Q: What does r²SCAN+rVV10 give for the isolated In adatom on Ir(111) at an A step (square microfacet)?
A: The relative energy of the lower-edge step site (terrace = 0) is -1.216 eV.

Task: estimate the RPBE on r²SCAN geometries result for Os on Si's site in NiSi2 (Fm-3m) (remark: not checked against measurements).
Answer: Os impurity formation energy, referenced to bulk Os and bulk Si 0.80 eV

Q: What does HSE06 on r²SCAN geometries give for an O atom (bonded to 2 Ga and 1 Zn; to 2 Ga and 2 Zn without the defect; 2.90 Å from the defect) at an O vacancy (charge 0; the missing O was bonded to 2 Ga and 1 Zn; nearest metals Ga at 1.4 Å, Ga at 1.6 Å, Zn at 2.4 Å, Ga at 3.1 Å and Ga at 3.3 Å) in amorphous Ga-Zn mixed oxide with a molar Ga-to-Zn ratio of 2:1 (remark: such values missed their lab check; a learned potential made the glass)?
A: The NQCC C_Q for ¹⁷O is 4.32 MHz.

Q: What does RPBE//rev-vdW-DF2 give for CHOH on Ru(10-15) precovered with 1.8 ethylbenzene molecules per nm² (1.69 nm² cell, PhEt: ethylbenzene) (remark: the same calculation in rev-vdW-DF2 missed its lab check on clean surfaces)?
A: The formation energy referenced to gas-phase CH4, H2O and H2 is 1.70 eV.

Task: estimate the HISS result for the complex formed by a titanium substitutional on hafnium and an oxygen vacancy defect in m-HfO2 (3-fold Hf-coordinated O site, mean distance 2.08 Å, total magnetic moment 1 μB for q = +1 and 2 μB for q = 0) (remark: a real capture probably passes through an excited state; such barriers missed their lab check, and real ones can be far lower).
Answer: classical electron capture barrier at charge +1 from the configuration coordinate diagram 0.11 eV and E_b (Marcus), electron capture, q = +1 0.08 eV

Task: estimate the RPBE result for one adsorbed Mn atom on an Zn(0001) substrate (remark: the same calculation in r2SCAN+rVV10 missed its lab check on barriers; the search for paths was incomplete; a saddle lies slightly off the traced path; functionals disagree on its spin).
Answer: lowest hopping diffusion barrier 0.112 eV and energy barrier for the exchange mechanism with a surface atom 0.484 eV

Task: estimate the HSE06 on r²SCAN geometries result for a Zn atom (bonded to 5 O; to 4 O without the defect; 3.95 Å from the defect) at an O vacancy holding one H (charge +1; as H on metal; the missing O was bonded to 2 In, 1 Ga and 1 Zn; nearest metals Ga at 1.9 Å, In at 2.3 Å, Zn at 2.5 Å, In at 2.7 Å and In at 3.9 Å) in amorphous In-Ga-Zn oxide (In:Ga:Zn = 4:1:1) (remark: such values missed their lab check; a learned potential made the glass).
Answer: C_Q(⁶⁷Zn) 15.7 MHz

Task: estimate the HSE06-D3(BJ)//r²SCAN+rVV10 result for the reaction Sr* + F* + HCOOH(g) → Sr(HCOO)* + HF(g) at a top Sr atom (originally bonded to 7 F) on (111) SrF2 surface (1.29 nm^2 surface supercell) (remark: not checked against measurements).
Answer: reaction energy ΔE for taking up the ligand 0.10 eV

Q: What does DFT-PBEsol give for migration of the sulfur interstitial in theta-Al2O3 (C2/m) (path: the lowest for long-range travel along one line, charge -2) (remark: not checked against measurements)?
A: The activation barrier for hopping is 1.58 eV, the activation volume for migration (positive when the barrier increases with pressure) is 2.7 Å^3, the strain derivative of the migration barrier for biaxial strain in the (001) plane (tensile positive) is -198 meV/% and the strain derivative of the migration barrier for uniaxial stress along [100] (tensile strain positive) is -174 meV/%.

Task: estimate the harmonic transition-state theory on optB88-vdW//rev-vdW-DF2 result for the reaction Co(EtCp)2* → Co(EtCp)* + (EtCp)* on Co/Si-terminated CoSi2(110) (remark: the same calculation in rev-vdW-DF2 missed its lab check on barriers; DFT didn't follow the whole path).
Answer: log10 of the forward rate constant in s⁻¹ at 200 °C -6.4, log10 of the forward rate constant in s⁻¹ at 300 °C -3.0, log10 of the forward rate constant in s⁻¹ at 400 °C -0.6, log10 k_b (s⁻¹ per site, unit coverages) at 300 °C -15.6 and log10 of the reaction probability per gas-surface collision at 300 °C -6.4

Task: estimate the RPBE on r²SCAN geometries result for nickel diffusing by the vacancy mechanism in N3Nb4 (I4/mmm) (Nb-site substitutional–vacancy pair, vacancy also on the Nb site) (remark: not checked against measurements).
Answer: E_b(solute–vacancy), with E_b > 0 for attraction 0.55 eV

Q: What does BEEF-vdW on rev-vdW-DF2 geometries give for an ordered monolayer of the sulfonic acid C6H6O3S (R-SO3H → RSO3* + H*, R = phenyl, H* on a surface anion) on adsorbate-free RuO2(110) (remark: this kind of calculation missed its lab check; r2SCAN+rVV10's magnetism here may be an artefact; at one density or more, not every molecule is bonded to the surface; at one density or more, without spin, though the layer may be magnetic)?
A: The surface density that minimises the energy per adsorbed molecule (2.55, 3.4 and 5.1 compared) is 2.55 molecules/nm².